First-principles data

wurtzite zinc oxide in #186, Cu–Li defect pair (Cu_Zn–Li_Zn), charge 0, spin 1, about Cs symmetry, nucleus: Zn with 4 O at 1.95 to 2.04 Å, 3.23 Å from the atom with the most spin, mean of 2 alike / r²SCAN on HSE06 geometries / quadrupole coupling eQVzz/h of ⁶⁷Zn: 11.1 MHz / net spin on the atom (in its Voronoi cell): 0.008 electrons
wurtzite aluminum nitride, Y–Zn defect pair (Y_Al–Zn_Al), charge +1, spin 1, about C1 symmetry, nucleus: Zn with 4 N at 1.93 to 2.19 Å, part of the defect, 1.96 Å from the atom with the most spin / r²SCAN on HSE06 geometries / quadrupole coupling eQVzz/h of ⁶⁷Zn: 36.6 MHz / net spin on the atom (in its Voronoi cell): 0.086 electrons